{"formula": "splitting of surface-bound N2H4 into 2 surface-bound NH2 fragments on molybdenum(110) with a pre-existing oxygen coverage of 10.7 atoms per nm²", "case": "slab cell with a surface area of 1.12 nm²", "xc": "harmonic transition-state theory on optB88-vdW//rev-vdW-DF2", "remark": "the same calculation in rev-vdW-DF2 missed its lab check on clean surfaces' barriers; the layer has a lower arrangement that the search missed; any barrier to entering the layer is left out", "log10(reaction probability per collision from the gas) at 300 °C, site blocking by the layer ignored": 0.0}